free-standing cubic (P4̄3m) HfO₂(111) slab with 5 cation layers, double-sided HF adsorption, 1 per side per 44 Å² cell / r2SCAN+rVV10 (remark: not checked against measurements; the film left that phase as it relaxed, and what it became depends on the search) / average bond length d_avg of F at the surface (cation coordination number 1): 1.95 Å / mean Bader charge on surface fluorine atoms coordinated to 1 cation: -0.72 e / mean d(M–O_3c) at the surface: 2.14 Å / mean Bader charge of 3-coordinate oxygen at the surface: -1.32 e / mean d(M–O_4c) at the surface: 2.20 Å / mean Bader charge of 4-coordinate oxygen at the surface: -1.34 e